Calculated properties

Q: What does r²SCAN with spin–orbit coupling give for mobile electrons in triclinic TeSe (P1, #1) (remark: The undoped crystal's own electrons and holes change the coefficient by 10 μV/K or more up to 10¹⁸ per cm³ at 600 K and up to 10¹⁹ at 900 K, and the second set's often at heavier doping and lower temperature too. Those values hang on the gap, and on giving electrons and holes the same relaxation time. r2SCAN usually makes a gap too narrow. HSE06 gives these bands a gap of 0.86 eV)?
A: The highest power factor over relaxation time (300 K) is 13 ×10¹⁰ W/(m K² s), the highest power factor over relaxation time (600 K) is 40 ×10¹⁰ W/(m K² s) and the highest power factor over relaxation time (900 K) is 67 ×10¹⁰ W/(m K² s).

Q: What does r2SCAN meta-GGA give for Ag2HgHF6 (Pc)?
A: The energy above hull is 65 meV/atom, the cohesive energy is 2.78 eV/atom, the density is 6.06 g/cm³ and the formation energy with spin-orbit coupling is -1.394 eV/atom.

Q: What does HSE06 with spin–orbit coupling give for mobile electrons in shandite Co3InSnS2?
A: The Seebeck coefficient at 900 K (doping 1e+19 per cm³) is 26 μV/K.

Q: What does r2SCAN meta-GGA give for hexagonal Zr3Ir2PdZn3 (P-62m, #189)?
A: The field gradient Vzz (Ir) is 32.4 ×10²¹ V/m² and the field gradient's asymmetry (Ir) is 0.00.

Q: What does r2SCAN meta-GGA give for tetragonal Pt4Cu3Al (I4/mmm, #139)?
A: The field gradient Vzz (Pt) is 11.8 ×10²¹ V/m² and the field gradient's asymmetry (Pt) is 0.79.

Task: estimate the r²SCAN+rVV10 result for P-43m Cu3TaSe4(110)/Fd-3m La2Zr2O7(110).
Answer: work of separation 0.61 J/m² and interface dipole 2.66 eV

Task: estimate the r2SCAN meta-GGA result for La2Fe2Ge2N (C2/m).
Answer: Neel temperature 203 K, mean field temperature 862 K, magnon bandwidth 268 meV and fastest magnon speed 89 km/s

Q: What does r2SCAN meta-GGA give for Na3Y(CO3)3 (Ama2) (at 300 K)?
A: The frequency below which heat is carried in 100 nm grains (50%) is 62 cm-1 and the frequency below which heat is carried in 100 nm grains (90%) is 190 cm-1.

Q: What does r²SCAN with spin–orbit coupling give for tetragonal Hf2Mn2Al (P4/mbm, #127)?
A: The orbital moments (spins along c, Hf) is -0.029 μB, the orbital moments (spins along c, Mn) is -0.008 μB, the orbital moments (spins along c, Al) is -0.010 μB, the orbital moments (spins along a, Hf) is -0.023 μB and the orbital moments (spins along a, Al) is -0.003 μB.

Q: What does r2SCAN meta-GGA give for monoclinic NaAu(SO4)2 (P2_1/c, #14)?
A: The quadrupole coupling size (Au) is 115 MHz and the highest NQR line (Au) is 61.2 MHz.

Task: estimate the r2SCAN meta-GGA result for tetragonal Ga2GeS (I-42d, #122).
Answer: hole Frohlich coupling 0.468, hole polaron binding 17 meV and hole polaron mass 0.73 m_e

Q: What does r²SCAN with spin–orbit coupling give for tetragonal NiRh4CuGa2 (P4/mmm, #123)?
A: The magnetic anisotropy constant is -0.28 MJ/m³ and the magnetic anisotropy energy is -0.18 meV per magnetic atom.

Q: What does GW (G0W0@r²SCAN) give for monoclinic Ag2In2TeS3 (C2, #5)?
A: The calculated band gap is 1.5 eV.

Q: What does r2SCAN meta-GGA give for monoclinic PtAg2Au (C2/m, #12)?
A: The quadrupole coupling size (Au) is 166 MHz and the highest NQR line (Au) is 89.5 MHz.

Q: What does r2SCAN meta-GGA give for orthorhombic NiPt2Cu5 (Pbam, #55)?
A: The field gradient Vzz (Pt) is -1.19 ×10²¹ V/m² and the field gradient's asymmetry (Pt) is 0.57.

Q: What does r2SCAN meta-GGA give for Sc2PdAu (P4/mmm)?
A: The field gradient Vzz (Au) is -3.09 ×10²¹ V/m², the field gradient's asymmetry (Au) is 0.00, the quadrupole coupling size (Au) is 40.9 MHz and the highest NQR line (Au) is 20.5 MHz.